Calculated properties

When monoclinic GaI4NaRb2 [P2/m, #10] (external pressure of 2 GPa) is calculated with DFT (PBEsol), the average volume per atom is 36.3 A^3/atom.